the gas-phase dissociative ionization e⁻ + GeH3(OMe) → GeH3⁺ + OCH3 + 2 e⁻ / r²SCAN-D4//ωB97X-D3(BJ) (remark: not checked against measurements) / thermodynamic threshold energy at 0 K: 11.58 eV
prereaction complex for gas-phase formation of MoH(SiH3)Br4 from MoBr4 and SiH4 by oxidative addition (OA), triplet / ωB97X-D3(BJ) / entropy difference ΔS vs. free reactants (298 K, 1 bar): -122.3 J/(mol K) / overall charge on the first reactant's atoms by Hirshfeld (stockholder) partitioning: -0.05 e / sum of atomic spin populations over the first reactant: 1.97
AlN(10-10) fully covered with Al–NH2 and N–H groups (one adsorbate per top-layer Al or N), band of the rock of NH2 bonded to Al (mixed with the Al-N stretch of NH2 bonded to Al; 6 modes per cell) at the reacting site before the step N-H* + MoO2Cl2 → N-MoO2Cl* + HCl, 0.9 nm² cell / r²SCAN+rVV10 / mean harmonic wavenumber weighted by IR intensity: 730 cm^-1 / harmonic band position after H → D exchange: 548 cm^-1
CH2NHC surface species on a CoSi2(111) slab with silicon termination / rev-vdW-DF2 / d(C_ads–Si_surf), shortest: 1.84 angstrom / d(C_ads–Co_surf), shortest: 1.85 angstrom / longest intra-adsorbate C-N bond length: 1.47 angstrom / d_N–H of the adsorbed species: 1.02 angstrom / d_C–H of the adsorbed species: 1.10 angstrom
In-Ga-Zn oxide (amorphous, 4:2:3 metal atomic ratio), Ga atom (neighbours O at 1.82, 1.83, 1.91 and 1.99 Å; nearest metal Zn at 2.89 Å; 2.32 Å from the defect) at an O vacancy (charge +2; the missing O was bonded to 2 In, 1 Ga and 1 Zn; nearest metals In at 2.0 Å, Zn at 2.3 Å, Ga at 2.3 Å, In at 2.7 Å and In at 3.4 Å) / DFT (r2SCAN) (remark: such values missed their lab check; a learned potential made the glass; the structure isn't a minimum in HSE06) / ⁷¹Ga quadrupole coupling C_Q (eQV_zz/h): -26.8 MHz / EFG tensor asymmetry: 0.59
H/O/TiN(111) with a full O layer on the next-layer N sites and an H:O ratio of 1:3, H sitting on O, reaction H2 → H* + H*, 0.93 nm² cell / r²SCAN+rVV10 / length of the new H-O bond in the product (shorter of two): 0.96 Å / length of the new H-O bond in the product (longer of two): 0.96 Å
vacant O site near the boundary between non-crystalline HfO2 and non-crystalline InGa3Zn2O8, 2.0 Å into the amorphous HfO2 from interface 2, total charge +2, reaction: H in the O vacancy + H on a nearby anion → the vacancy + H2 / r²SCAN + transition-state theory with a kT/h prefactor (remark: one path at one site in one model; the reactants have a lower arrangement; not checked against measurements) / log10 of the ZPE-corrected forward rate constant in s⁻¹ at 125 °C: 3.4 / log10 of the ZPE-corrected forward rate constant in s⁻¹ at 400 °C: 7.5
pristine W(110), NH3 adsorbed on a full inhibitor layer of acetylacetone (enol) (bound by Hacac → C5H7O2* + ½ H2; 2.7 per nm²), 1.48 nm² cell / RPBE//r²SCAN+rVV10 (remark: r2SCAN+rVV10 missed its lab check on layers' densities and losses) / molecular ΔE_ads (negative for binding): 0.40 eV